First-principles data

Crystal  Symmetry  System  Functional  Result  experiment
RbLiO  P4/nmm, no. 129  -  DFT-r2SCAN  density 3.05 g/cm³; energy above the lowest-energy combination of other phases 134 meV per atom; cohesion energy 3.11 eV per atom  -
Mg3Sb2  P-3m1  -  r2SCAN+rVV10  density 4.05 g/cm³; energy above the lowest-energy combination of other phases 7 meV per atom; cohesion energy 2.69 eV per atom  density = 3.99 g/cm³ (hexagonal, 298 K)
Ac$_4$OsBr$_4$  C2/c, no. 15  -  DFT-r2SCAN  density 6.89 g/cm³; energy above the lowest-energy combination of other phases 52 meV per atom; cohesion energy 4.49 eV per atom  -
Tl2SeO3  P321  -  r2SCAN+rVV10  density 7.42 g/cm³; cohesion energy 3.56 eV per atom  -
La3InB  Pm-3m  -  DFT-r2SCAN  density 5.89 g/cm³; energy above the lowest-energy combination of other phases 195 meV per atom; cohesion energy 4.35 eV per atom; DOS at E$_F$ 1.05 per eV per atom  -
Na$_2$C$_2$O$_4$  I4$_1$/amd, no. 141  -  DFT-PBEsol  density 2.53 g/cm³  -
GeCl$_2$  C2/c, no. 15  -  rev-vdW-DF2  density 2.84 g/cm³; energy above the lowest-energy combination of other phases 27 meV per atom  -
NdPaO$_4$  I4$_1$/amd, no. 141  -  DFT-r2SCAN  density 8.91 g/cm³; energy above the lowest-energy combination of other phases 23 meV per atom  -
Li$_2$SnF$_6$  P-31m, no. 162  -  r2SCAN+rVV10  density 4.36 g/cm³; energy above the lowest-energy combination of other phases -82 meV per atom; cohesion energy 4.37 eV per atom  -
LiRuRhGe  F-43m, no. 216  -  DFT-r2SCAN  density 9.31 g/cm³; cohesion energy 4.68 eV per atom; DOS at E$_F$ 0.821 per eV per atom  -
SrIF  P4/nmm, no. 129  -  rev-vdW-DF2  density 4.87 g/cm³; energy above the lowest-energy combination of other phases -52 meV per atom  -
Zr$_6$TcTe$_2$  P-62m, no. 189  -  DFT-r2SCAN  density 7.63 g/cm³; energy above the lowest-energy combination of other phases 11 meV per atom; cohesion energy 5.58 eV per atom; DOS at E$_F$ 1.01 per eV per atom  -
La3Th  R-3m  -  DFT-r2SCAN  density 7.61 g/cm³; cohesion energy 4.42 eV per atom  -
Cs$_2$GeCl$_4$  Cmcm, no. 63  no spin  r2SCAN+rVV10  density 3.36 g/cm³; cohesion energy 3.35 eV per atom  -
MnPdAs  P-62m, no. 189  -  DFT-r2SCAN  density 8.11 g/cm³; energy above the lowest-energy combination of other phases 30 meV per atom; cohesion energy 3.83 eV per atom; DOS at E$_F$ 0.29 per eV per atom  -
NaScAs$_2$O$_7$  C2, no. 5  -  r2SCAN+rVV10  density 3.85 g/cm³; energy above the lowest-energy combination of other phases -13 meV per atom; cohesion energy 5.02 eV per atom  -
Bi$_2$ScO$_4$I  P4/mmm, no. 123  -  DFT-r2SCAN  density 7.74 g/cm³; energy above the lowest-energy combination of other phases 56 meV per atom; cohesion energy 4.63 eV per atom  -
BaCaPb  P4/nmm  -  DFT-r2SCAN  density 5.35 g/cm³; energy above the lowest-energy combination of other phases 9 meV per atom; cohesion energy 3.09 eV per atom  -
RhAuZn$_2$  P4/mmm, no. 123  -  DFT-r2SCAN  density 12.43 g/cm³; energy above the lowest-energy combination of other phases 23 meV per atom; cohesion energy 3.33 eV per atom; DOS at E$_F$ 0.32 per eV per atom  -
CsCuO  Cmcm, no. 63  -  r2SCAN+rVV10  density 4.67 g/cm³; energy above the lowest-energy combination of other phases -48 meV per atom; cohesion energy 3.68 eV per atom  -
CdSn$_2$Br$_6$  R-3m, no. 166  -  r2SCAN+rVV10  density 4.80 g/cm³; energy above the lowest-energy combination of other phases 48 meV per atom; cohesion energy 2.76 eV per atom  -
Hg$_{24}$(B$_3$O$_6$)$_3$(BO$_3$)$_5$  R3, no. 146  -  DFT-r2SCAN  density 7.56 g/cm³; cohesion energy 4.07 eV per atom  -
Ca  P6$_3$/mmc, no. 194  -  r2SCAN+rVV10  density 1.55 g/cm³; cohesion energy 2.21 eV per atom  Ca (fc cubic, Fm-3m): density = 1.55 g/cm³ (293 K); Ca (fcc, Fm-3m): cohesive energy = 1.84 eV per atom (0 K)
TlCa2SbTe4  Cmmm  -  DFT (LDA)  density 6.19 g/cm³  -
ScBeB  P63/mmc  -  DFT-r2SCAN  density 3.09 g/cm³; energy above the lowest-energy combination of other phases 136 meV per atom; cohesion energy 5.07 eV per atom; DOS at E$_F$ 0.39 per eV per atom  -
RhNbO$_4$  I4$_1$md, no. 109  -  DFT-r2SCAN  density 6.42 g/cm³; cohesion energy 5.94 eV per atom  -
Na$_3$LuF$_6$  P-1, no. 2  -  DFT-r2SCAN  density 4.75 g/cm³; energy above the lowest-energy combination of other phases 26 meV per atom; cohesion energy 4.81 eV per atom  -
LuTaC  R3m  -  r2SCAN+rVV10  density 12.63 g/cm³; cohesion energy 7.34 eV per atom; DOS at E$_F$ 0.618 per eV per atom  -
Pb2BiCl  R-3m  -  r2SCAN+rVV10  density 8.53 g/cm³; energy above the lowest-energy combination of other phases 66 meV per atom; cohesion energy 3.00 eV per atom; DOS at E$_F$ 0.01 per eV per atom  -
TcIr$_2$  P2/m, no. 10  -  DFT-r2SCAN  density 18.87 g/cm³; energy above the lowest-energy combination of other phases 57 meV per atom; cohesion energy 7.03 eV per atom; DOS at E$_F$ 0.85 per eV per atom  -
Ca$_2$Rh$_3$Bi  R-3m, no. 166  -  DFT-r2SCAN  density 8.36 g/cm³; cohesion energy 4.29 eV per atom; DOS at E$_F$ 0.51 per eV per atom  -
Sr$_2$Ca$_2$SnS$_5$  C2/m, no. 12  -  DFT-r2SCAN  density 3.50 g/cm³; energy above the lowest-energy combination of other phases 46 meV per atom; cohesion energy 4.60 eV per atom  -